Simulation summary

rhombohedral ordered MgSe0.5S0.5 (space group R-3m) was studied in DFT-r2SCAN, where its formation energy equals -1.56 eV/atom.

rhombohedral Ti5Ga2C3 (space group R-3m) was studied in DFT-r2SCAN, where its formation energy equals -0.90 eV/atom.

Within DFT-r2SCAN, monoclinic RhBe16Sn15As32 (space group P2) is found to have a formation energy of -0.23 eV/atom.

orthorhombic CsCaI3 (space group Pnma) (no spin) was studied in r2SCAN+rVV10, where its formation energy equals -1.86 eV/atom.

tetragonal TlNiS (space group P4/nmm) was studied in r2SCAN+rVV10, where its formation energy equals -0.30 eV/atom.

Au3Sn4 (space group R-3m) was studied in r2SCAN+rVV10, where its formation energy equals -0.10 eV/atom.

tetragonal Zn2OS (space group I-42d) was studied in r2SCAN+rVV10, where its formation energy equals -1.26 eV/atom.

trigonal CuMn2O6 (space group P-31m) was studied in r2SCAN+U+rVV10, where its formation energy equals -1.26 eV/atom.

monoclinic NpNbO4 (space group C2/c) was studied in DFT-r2SCAN, where its formation energy equals -3.27 eV/atom.

monoclinic Mg3Al2N4 (space group C2/c) was studied in DFT-HSE06, where its formation energy equals -1.01 eV/atom.

Within DFT-r2SCAN, YAgPb (space group P-62m) is found to have a formation energy of -0.50 eV/atom.

Co5Te4O11Cl4 (space group P-1) was studied in r2SCAN+U+rVV10, where its formation energy equals -1.20 eV/atom.

Y2FeCo2 (space group Immm) was studied in DFT-r2SCAN, where its formation energy equals -0.08 eV/atom.

Within DFT-r2SCAN, monoclinic Cu2HgSnTe3Se (space group Cm) is found to have a formation energy of -0.22 eV/atom.

BaSe2S (space group P-421m) was studied in r2SCAN+rVV10, where its formation energy equals -1.24 eV/atom.

Within DFT-r2SCAN, monoclinic SrLa8Ir4 (space group C2/m) is found to have a formation energy of -0.63 eV/atom.

Within r2SCAN+rVV10, monoclinic C6H4SBr2 (space group P2_1/c) is found to have a formation energy of 0.11 eV/atom.

Within DFT-r2SCAN, orthorhombic TlCaCl3 (thallium calcium chloride) (space group Cmcm) is found to have a formation energy of -2.14 eV/atom.

rhombohedral Ta6Zn7 (space group R-3m) was studied in DFT-r2SCAN, where its formation energy equals -0.15 eV/atom.

orthorhombic ZrNbGe (space group Pnma) was studied in DFT-r2SCAN, where its formation energy equals -0.76 eV/atom.

tetragonal Al2GeS (space group I-42d) was studied in DFT-r2SCAN, where its formation energy equals -0.51 eV/atom.

Within r2SCAN+rVV10, monoclinic WAs2 (tungsten diarsenide) (space group C2/m) (no spin) is found to have a formation energy of -0.09 eV/atom.

Within r2SCAN+rVV10, monoclinic KErBr4 (space group P2/c) is found to have a formation energy of -2.07 eV/atom.

Within HSEsol, orthorhombic In2Te2S (space group Imm2) is found to have a formation energy of -0.47 eV/atom.